Computed values

According to r²SCAN, Ti29TaN31 (P3m1) (remark: the magnetic order is undecided) has a magnetic moment of 0.0 μB per atom. According to r²SCAN+rVV10, ZnIn2GeN4 (I-4, #82) has a magnetic moment of 0.0 μB per atom. At the r²SCAN level, NiPd3AuHgAl3 (Amm2, #38) shows a magnetic moment of 0.0 μB per atom. At the r²SCAN+U level, La10Zn6O21 (P21, #4) shows a magnetic moment of 0.0 μB per atom. At the r²SCAN+U level, MnSiAs2O6 (P-1, #2) shows a magnetic moment of 0.0 μB per atom. At the HSE06 level, Ni2Cu2Zn3Sn (I-42d, #122) shows a magnetic moment of 0.0 μB per atom. At the GGA-PBEsol level, Sc5Hf3 (P-6m2, #187) shows a magnetic moment of 0.0 μB per atom. At the r²SCAN+rVV10 level, Hg2BeBr2Cl2 (C2, #5) shows a magnetic moment of 0.0 μB per atom. According to r²SCAN+rVV10, Zn6Ga5SbSe16 (P-4, #81) has a magnetic moment of 0.0 μB per atom. According to r²SCAN, La2Ni3CuSb4 (P-4m2, #115) has a magnetic moment of 0.0 μB per atom. At the r²SCAN+rVV10 level, PdPt3Sn4S4 (P1, #1) shows a magnetic moment of 0.0 μB per atom. At the r²SCAN level, Pt2NiGa (I4/mmm) (remark: the magnetic order is undecided) shows a magnetic moment of 0.0 μB per atom. According to r²SCAN, VW (Imma, #74) has a magnetic moment of 0.0 μB per atom. At the r²SCAN level, Zr12TlInC6Te4 (P-6, #174) shows a magnetic moment of 0.0 μB per atom. At the r²SCAN level, Be13C5N2 (Pnnm, #58) shows a magnetic moment of 0.0 μB per atom. At the r²SCAN level, Fe5Ge (P-3m1, #164) shows a magnetic moment of 2.1 μB per atom.